Calculated properties

* Y<sub>2</sub>Pd<sub>6</sub>B (P4/mmm), compare: structure: LDA against the same structure relative energy ΔE<sub>LDA</sub> with respect to the trial's reported lower-energy structure 52 meV per atom
* β-LiAg (Pm-3m), compare: structure: LDA against the same structure relative energy ΔE<sub>LDA</sub> with respect to the trial's reported lower-energy structure 8 meV per atom
* delta-TaN (Fm-3m), compare: structure: LDA against the same structure relative energy ΔE<sub>LDA</sub> with respect to the trial's reported lower-energy structure 286 meV per atom
* MgPtGe (F-43m), compare: structure: LDA against the same structure relative energy ΔE<sub>LDA</sub> with respect to the trial's reported lower-energy structure 54 meV per atom
* CaMg<sub>2</sub>Bi<sub>2</sub> (P6<sub>3</sub>/mmc), compare: structure: LDA against the same structure relative energy ΔE<sub>LDA</sub> with respect to the trial's reported lower-energy structure 53 meV per atom
* WTcIr<sub>2</sub> (Pmm2), compare: structure: LDA against the same structure relative energy ΔE<sub>LDA</sub> with respect to the trial's reported lower-energy structure 23 meV per atom
* MgPt (P2<sub>1</sub>3), compare: structure: LDA against the same structure relative energy ΔE<sub>LDA</sub> with respect to the trial's reported lower-energy structure 166 meV per atom
* ScCuSn (P6<sub>3</sub>mc), compare: structure: LDA against the same structure relative energy ΔE<sub>LDA</sub> with respect to the trial's reported lower-energy structure 7 meV per atom